DFT results

With r²SCAN, we obtain for BaSrLi2P2 (P-3m1) a crystal density of 3.498 g/cm³, an average nearest-neighbor distance ⟨dNN⟩ of 2.805 Å, a lattice parameter along the a axis of 4.439 Å, a unit cell dimension c of 8.367 Å and a mean Li-site bond distance (CN = 3) of 2.564 Å.
With HSE06+D3, we obtain for COTe (R3m, #160) a crystal density of 2.851 g/cm³, an average nearest-neighbor distance ⟨dNN⟩ of 1.413 Å, a lattice parameter along the a axis of 7.054 Å, a unit cell dimension c of 6.309 Å and an average first-shell bond length around the Te site of 1.926 Å.
Calculations on Ni3CoV3Si5 (R3m, #160) with GGA-PBEsol yield a crystal density of 5.558 g/cm³, an average nearest-neighbor distance ⟨dNN⟩ of 2.305 Å, a lattice parameter along the a axis of 3.773 Å, a unit cell dimension c of 38.42 Å and a mean Co-site bond distance (CN = 8) of 2.318 Å.
With GGA-PBEsol, we obtain for Ba2IrNiCd4 (Amm2) a crystal density of 8.319 g/cm³, an average nearest-neighbor distance ⟨dNN⟩ of 2.810 Å, a lattice parameter along the a axis of 8.029 Å, a lattice parameter b of 4.401 Å, a unit cell dimension c of 11.02 Å and a mean Ni-site bond distance (CN = 6) of 2.726 Å.
With HSE, we obtain for Sr2Sb3AsP2 (P1, #1) a crystal density of 4.910 g/cm³, an average nearest-neighbor distance ⟨dNN⟩ of 2.598 Å, a lattice parameter along the a axis of 5.015 Å, a lattice parameter b of 7.201 Å and a unit cell dimension c of 7.447 Å.
Calculations on Ca4Au4Si3Ge (R3) with r²SCAN yield a crystal density of 6.735 g/cm³, an average nearest-neighbor distance ⟨dNN⟩ of 2.609 Å, a lattice parameter along the a axis of 9.161 Å, a unit cell dimension c of 11.25 Å and a mean Au-site bond distance (CN = 3) of 2.417 Å.
Calculations on Zn2AuPdTi8 (I4/mmm, #139) with r²SCAN yield a crystal density of 6.954 g/cm³, an average nearest-neighbor distance ⟨dNN⟩ of 2.772 Å, a lattice parameter along the a axis of 4.252 Å, a unit cell dimension c of 21.59 Å and a mean Au-site bond distance (CN = 12) of 2.876 Å.
With r2SCAN+D3(BJ), we obtain for C10H6O6 (C2/c, #15) (under an applied pressure of 0.5 GPa) a crystal density of 1.770 g/cm³, an average nearest-neighbor distance ⟨dNN⟩ of 1.172 Å and a longest H–neighbour distance in the first coordination sphere of 1.077 Å.
With r²SCAN, we obtain for AuAgNi8 (P2/m, #10) a crystal density of 10.61 g/cm³, an average nearest-neighbor distance ⟨dNN⟩ of 2.461 Å, a lattice parameter along the a axis of 4.508 Å, a lattice parameter b of 2.597 Å, a unit cell dimension c of 10.47 Å and an interaxial angle β in the conventional cell of 98.29 degrees.
Calculations on Hg8Te3Se5 (Cm, #8) with rVV10 yield a crystal density of 7.849 g/cm³, an average nearest-neighbor distance ⟨dNN⟩ of 2.685 Å, a lattice parameter along the a axis of 14.43 Å, a lattice parameter b of 9.289 Å, a unit cell dimension c of 8.982 Å and an interaxial angle β in the conventional cell of 123.1 degrees.
With r²SCAN, we obtain for Hf3MoSe6 (R-3) a crystal density of 8.303 g/cm³, an average nearest-neighbor distance ⟨dNN⟩ of 2.642 Å, a lattice parameter along the a axis of 6.457 Å, a unit cell dimension c of 18.37 Å and an average first-shell bond length around the Hf site of 2.720 Å.
Calculations on Ni4YMg (F-43m, #216) (uniaxially strained by -2% along [110]) with r²SCAN yield a crystal density of 6.970 g/cm³, an average nearest-neighbor distance ⟨dNN⟩ of 2.548 Å, a shortest Mg–X distance (X in the first shell) of 2.827 Å, a longest Mg–neighbour distance in the first coordination sphere of 3.008 Å and a mean transverse normal strain of 0.597 %.
Calculations on Sn3Ge2Pb7 (P3m1, #156) with r²SCAN yield a crystal density of 7.303 g/cm³, an average nearest-neighbor distance ⟨dNN⟩ of 2.828 Å, a lattice parameter along the a axis of 4.689 Å, a unit cell dimension c of 23.30 Å and a mean Pb-site bond distance (CN = 4) of 2.913 Å.
Calculations on CsMnCl3 (Pm-3m) (-1.5% biaxial strain in the (001) plane) with GGA-PBEsol yield a crystal density of 3.964 g/cm³, an average nearest-neighbor distance ⟨dNN⟩ of 2.684 Å, a shortest Cl–X distance (X in the first shell) of 2.466 Å, a longest Cl–neighbour distance in the first coordination sphere of 2.533 Å and a relative change in the (001) interplanar spacing of 1.181 %. In the lab, unstrained CsMnCl3 (CsMnCl3 I (rhombohedral, 9-layer), R-3m) shows a density of 3.49 g/cm³ (X-ray density).
Calculations on Sc2C2N4O (C2/c, #15) with r²SCAN yield a crystal density of 3.362 g/cm³, an average nearest-neighbor distance ⟨dNN⟩ of 1.535 Å, a lattice parameter along the a axis of 12.30 Å, a lattice parameter b of 5.547 Å, a unit cell dimension c of 5.531 Å and an interaxial angle β in the conventional cell of 103.2 degrees.
With HSE, we obtain for YKCs2Br6 (P4/mmm, #123) (ordering with P4/mmm symmetry, 67% of pairs unlike) a crystal density of 3.470 g/cm³ and an average nearest-neighbor distance ⟨dNN⟩ of 3.093 Å.
Calculations on PtGe3SSe3 (Cm) with GGA-PBEsol yield a crystal density of 6.410 g/cm³, an average nearest-neighbor distance ⟨dNN⟩ of 2.520 Å, a lattice parameter along the a axis of 14.23 Å, a lattice parameter b of 3.701 Å, a unit cell dimension c of 6.841 Å and an interaxial angle β in the conventional cell of 101.3 degrees.
Calculations on Cu3Ru2Mo3 (R32, #155) with r²SCAN yield a crystal density of 10.21 g/cm³, an average nearest-neighbor distance ⟨dNN⟩ of 2.504 Å, a lattice parameter along the a axis of 7.088 Å, a unit cell dimension c of 7.637 Å and a mean Ru-site bond distance (CN = 12) of 2.713 Å.
With r²SCAN, we obtain for Ag7PrO12 (Im-3, #204) (uniaxially strained by +2.25% along [110]) a crystal density of 7.420 g/cm³, an average nearest-neighbor distance ⟨dNN⟩ of 2.083 Å, a shortest Pr–X distance (X in the first shell) of 2.687 Å, a longest Pr–neighbour distance in the first coordination sphere of 2.741 Å and a mean transverse normal strain of -0.805 %.
With r²SCAN, we obtain for K4NiO4 (C2/m) (spins alternating (110) planes) a crystal density of 2.939 g/cm³ and an average nearest-neighbor distance ⟨dNN⟩ of 2.188 Å.
Calculations on PtCuMnMg (F-43m, #216) with r²SCAN (remark: not the ground state) yield a crystal density of 9.515 g/cm³, an average nearest-neighbor distance ⟨dNN⟩ of 2.675 Å, a lattice parameter along the a axis of 6.178 Å and a mean Cu-site bond distance (CN = 8) of 2.675 Å.
Calculations on Sc5Pt4In (P4/mmm) with r²SCAN yield a crystal density of 9.924 g/cm³, an average nearest-neighbor distance ⟨dNN⟩ of 2.864 Å, a lattice parameter along the a axis of 3.329 Å, a unit cell dimension c of 16.91 Å and a mean In-site bond distance (CN = 8) of 3.106 Å.
With r²SCAN, we obtain for MgTi2N (C2/m) a crystal density of 3.812 g/cm³, an average nearest-neighbor distance ⟨dNN⟩ of 2.304 Å, a lattice parameter along the a axis of 5.216 Å, a lattice parameter b of 3.079 Å, a unit cell dimension c of 7.583 Å and an interaxial angle β in the conventional cell of 106.5 degrees.
Calculations on NaLaTl2I6 (R3) with GGA-PBEsol yield a crystal density of 5.080 g/cm³, an average nearest-neighbor distance ⟨dNN⟩ of 3.203 Å, a lattice parameter along the a axis of 8.401 Å, a unit cell dimension c of 21.37 Å and a mean Tl-site bond distance (CN = 6) of 3.445 Å.
With r²SCAN, we obtain for KHg4Bi3 (P4/mmm) a crystal density of 9.380 g/cm³, an average nearest-neighbor distance ⟨dNN⟩ of 3.135 Å, a lattice parameter along the a axis of 5.742 Å, a unit cell dimension c of 7.885 Å and a mean Hg-site bond distance (CN = 9) of 3.465 Å.
With r²SCAN, we obtain for RuLa3Mg (Pm-3m, #221) a crystal density of 5.315 g/cm³, an average nearest-neighbor distance ⟨dNN⟩ of 2.995 Å, a lattice parameter along the a axis of 5.533 Å and a mean Ru-site bond distance (CN = 6) of 2.766 Å.
With r²SCAN, we obtain for ZnMg2As2 (Ibam, #72) a crystal density of 4.451 g/cm³, an average nearest-neighbor distance ⟨dNN⟩ of 2.589 Å, a lattice parameter along the a axis of 6.478 Å, a lattice parameter b of 10.99 Å, a unit cell dimension c of 5.531 Å and a mean As-site bond distance (CN = 7) of 2.723 Å.
With GGA-PBEsol, we obtain for BiZrCa2O6 (P2_1/c, #14) a crystal density of 5.845 g/cm³, an average nearest-neighbor distance ⟨dNN⟩ of 2.149 Å, a lattice parameter along the a axis of 5.644 Å, a lattice parameter b of 5.885 Å, a unit cell dimension c of 9.910 Å and an interaxial angle β in the conventional cell of 124.7 degrees.
With r2SCAN+rVV10, we obtain for As4SeS2 (R-3m, #166) a crystal density of 4.837 g/cm³, an average nearest-neighbor distance ⟨dNN⟩ of 2.544 Å, a lattice parameter along the a axis of 3.679 Å, a unit cell dimension c of 38.91 Å and an average first-shell bond length around the As site of 2.595 Å.
With r²SCAN, we obtain for InScC3N6 (Cm, #8) a crystal density of 3.655 g/cm³, an average nearest-neighbor distance ⟨dNN⟩ of 1.392 Å, a lattice parameter along the a axis of 13.99 Å, a lattice parameter b of 3.510 Å, a unit cell dimension c of 5.183 Å and an interaxial angle β in the conventional cell of 92.65 degrees.
With GGA-PBEsol, we obtain for Ni3Ir4 (I4/mmm) a crystal density of 17.81 g/cm³, an average nearest-neighbor distance ⟨dNN⟩ of 2.542 Å, a lattice parameter along the a axis of 2.679 Å, a unit cell dimension c of 24.55 Å and a mean Ni-site bond distance (CN = 12) of 2.582 Å.
With r²SCAN, we obtain for MnCo2Fe3 (P-3m1, #164) a crystal density of 8.033 g/cm³, an average nearest-neighbor distance ⟨dNN⟩ of 2.450 Å, a lattice parameter along the a axis of 4.059 Å, a unit cell dimension c of 4.931 Å and a mean Mn-site bond distance (CN = 8) of 2.493 Å.